Simulation summary

r2SCAN+rVV10 gives an orthorhombic TiSi(210)/MgCu2-type ScNi2(100) junction a work of separation W_sep of 3.56 J/m2, a closest atomic contact across the interface of 2.31 angstrom and a contact potential difference of 0.117 eV.
DFT (r2SCAN) predicts that rhombohedral Al3MoSc2 (space group R-3m) has a calculated density of 4.08 g/cm^3, a ΔE vs. competing phases of -6 meV/atom, a cohesive energy (E_coh) of 4.54 eV per atom and a DOS at EF of 0.52 per eV per atom.
r2SCAN+rVV10 gives a cubic Ba2MgWO6(100)/tetragonal BaZrN2(001) junction a work of separation W_sep of 3.02 J/m2, a closest atomic contact across the interface of 2.00 angstrom and an interfacial dipole of 2.86 eV.
r2SCAN+rVV10 gives Pm-3m SrMg(100) on R-3m RbSmO2(10-14), fit 3 (remark: this method failed a lab check: work of separation) a work of separation W_sep of 0.876 J/m2.
r2SCAN+rVV10 with HSE06 band edges gives orthorhombic Ag2SO4(011) with a cubic InP(110) overlayer a barrier height for holes going from InP to Ag2SO4 of 1.55 eV and a barrier height for electrons going from Ag2SO4 to InP of -0.226 eV.
HSE06 + SOC predicts that the junction between Zn0.375Cd0.625Se and Cd0.4375Mg0.5625S0.4375Se0.125Te0.4375, (001) orientation, at the in-plane lattice constant of GaSb has a barrier height for electrons going from Zn0.375Cd0.625Se to Cd0.4375Mg0.5625S0.4375Se0.125Te0.4375 of 0.641 eV, a barrier height for holes going from Zn0.375Cd0.625Se to Cd0.4375Mg0.5625S0.4375Se0.125Te0.4375 of 0.0183 eV, a calculated bandgap of Zn0.375Cd0.625Se of 1.49 eV and a calculated bandgap of Cd0.4375Mg0.5625S0.4375Se0.125Te0.4375 of 2.15 eV.
r2SCAN+rVV10 with HSE06 band edges predicts that trigonal HfSe2(0001) with a cubic RuTe2(110) overlayer, lattice match 2 has a barrier height for holes going from RuTe2 to HfSe2 of -0.0484 eV and a barrier height for electrons going from HfSe2 to RuTe2 of -0.346 eV.
r2SCAN+rVV10 gives arsenene/SnSb2Te4 bilayer an adhesion energy of 13.5 meV/Å^2, an interface spacing of 3.61 angstrom and an interfacial dipole of 0.0368 eV.
r2SCAN+rVV10 with HSE06 band edges gives monoclinic NdS2(100) with a tetragonal CdSiAs2(110) overlayer (remark: 4f levels left out) a barrier height for holes going from CdSiAs2 to NdS2 of 0.857 eV and a barrier height for electrons going from NdS2 to CdSiAs2 of 1.29 eV.
HSE06 + SOC predicts that InAs0.3125P0.6875/InP on In0.5625Ga0.4375As(001) has a barrier height for electrons going from InAs0.3125P0.6875 to InP of 0.147 eV, a barrier height for holes going from InAs0.3125P0.6875 to InP of 0.201 eV, a calculated bandgap of InAs0.3125P0.6875 of 1.02 eV and a calculated bandgap of InP of 1.37 eV.
r2SCAN+rVV10 predicts that a fcc Cu(100)/cubic Mo3Si(100) junction has a work of separation W_sep of 3.86 J/m2, a closest atomic contact across the interface of 2.43 angstrom and a contact potential difference of -0.0346 eV.
HSE06 + SOC gives the junction between ZnO and Mg0.25Zn0.75O, (0001) orientation, at the in-plane lattice constant of Cd0.0625Zn0.9375O a barrier height for electrons going from ZnO to Mg0.25Zn0.75O of 0.338 eV, a calculated bandgap of ZnO of 2.48 eV and a calculated bandgap of Mg0.25Zn0.75O of 3.04 eV.
DFT (r2SCAN) predicts that orthorhombic GaPtCa (space group Pnma) has an incompressibility of 92 GPa.
r2SCAN+rVV10 with HSE06 band edges gives tetragonal CuInS2(110) with a cubic ErAuSn(110) overlayer (remark: 4f levels left out) a barrier height for holes going from ErAuSn to CuInS2 of 1.15 eV and a barrier height for electrons going from CuInS2 to ErAuSn of -0.0103 eV.
r2SCAN+rVV10 with HSE06 band edges gives cubic Ge(110) with an orthorhombic MoO3(100) overlayer a barrier height for holes going from MoO3 to Ge of -3.27 eV and a barrier height for electrons going from Ge to MoO3 of -0.738 eV.
r2SCAN+rVV10 gives P6/mmm LaZn5(11-21) on Fm-3m TiC(100) a work of separation W_sep of 2.17 J/m2, a closest atomic contact across the interface of 1.97 angstrom and a contact potential difference of -0.738 eV.
r2SCAN+rVV10 predicts that P-3m1 PtTe2(0001) on P3121 BaZnO2(10-10) (remark: this method failed a lab check: work of separation) has a work of separation W_sep of 0.517 J/m2.
r2SCAN with HSE06 band edges gives a film of PbSi3 on a-ZrO2 (remark: a learned potential made the glass; doubtful) a p-type barrier height of 3.90 eV.
r2SCAN+rVV10 predicts that P6/mmm CoSn(10-10) on P-421m BaSe3(100) has a closest atomic contact across the interface of 2.20 angstrom and an interfacial dipole of -0.795 eV.
r2SCAN+rVV10 gives a cubic In2O3(110)/trigonal SrMg2As2(10-11) junction a work of separation W_sep of 1.56 J/m2, a closest atomic contact across the interface of 1.93 angstrom and an interfacial dipole of 0.725 eV.
r2SCAN with HSE06 band edges predicts that a film of Sc on Ga2AsSb(001) (remark: this method failed a lab check: a barrier's change between two contacts on one III–V crystal; this method failed a lab check: a barrier's change between two nitrides or other such compounds on Si or Ge) has an n-type barrier height of -0.166 eV and a p-type barrier height of 0.578 eV.
r2SCAN+rVV10 with HSE06 band edges predicts that monoclinic In2Ge2O7(010) with a rhombohedral BiI3(0001) overlayer has a barrier height for holes going from BiI3 to In2Ge2O7 of 0.895 eV and a barrier height for electrons going from In2Ge2O7 to BiI3 of -0.980 eV.
r2SCAN+rVV10 predicts that Fm-3m Au(110) on F-43m TiCoSb(110) (remark: this method failed a lab check: work of separation) has a work of separation W_sep of 2.71 J/m2.
r2SCAN+rVV10 with HSE06 band edges predicts that cubic GaAs(100) with a tetragonal PbTiO3(100) overlayer, lattice match 2 has a barrier height for holes going from PbTiO3 to GaAs of -1.75 eV and a barrier height for electrons going from GaAs to PbTiO3 of -0.201 eV.
r2SCAN+rVV10 with HSE06 band edges predicts that WSi2N4/Mo0.5W0.5Se2 bilayer has a barrier height for electrons going from Mo0.5W0.5Se2 to WSi2N4 of 0.686 eV.
r2SCAN+rVV10 predicts that a CuAu-type NbIr(110)/tetragonal Co2B(101) junction has a work of separation W_sep of 5.07 J/m2, a closest atomic contact across the interface of 2.15 angstrom and a contact potential difference of 0.160 eV.
r2SCAN+rVV10 gives P63/mmc Tl(10-10) on P63/mmc AuSn(10-10) a work of separation W_sep of 1.17 J/m2, a closest atomic contact across the interface of 3.04 angstrom and a contact potential difference of -0.778 eV.
r2SCAN+rVV10 predicts that P-6m2 NbN(10-10) on Fm-3m KH(100) has a closest atomic contact across the interface of 3.29 angstrom and an interfacial dipole of 1.66 eV.
HSE06 + SOC gives the junction between InAs and In0.75Al0.25As0.875P0.125, (001) orientation, at the in-plane lattice constant of InAs a barrier height for electrons going from InAs to In0.75Al0.25As0.875P0.125 of 0.378 eV, a barrier height for holes going from InAs to In0.75Al0.25As0.875P0.125 of 0.0775 eV, a calculated bandgap of InAs of 0.300 eV and a calculated bandgap of In0.75Al0.25As0.875P0.125 of 0.755 eV.
r2SCAN+rVV10 predicts that P63/mmc Ti2AlN(0001) on Fd-3m MgCu2(100), fit 2 has a work of separation W_sep of 3.70 J/m2, a closest atomic contact across the interface of 2.52 angstrom and a contact potential difference of 0.666 eV.
r2SCAN+rVV10 predicts that a rhombohedral MgPSe3(0001)/tetragonal CdZnTe2(100) [zincblende (110)] junction has a work of separation W_sep of 0.181 J/m2, a closest atomic contact across the interface of 3.73 angstrom and an interfacial dipole of -0.0796 eV.
r2SCAN+rVV10 with HSE06 band edges gives tetragonal SmSF(001) with a monoclinic As2Te3(100) overlayer (remark: 4f levels left out) a barrier height for holes going from As2Te3 to SmSF of 1.78 eV and a barrier height for electrons going from SmSF to As2Te3 of 0.408 eV.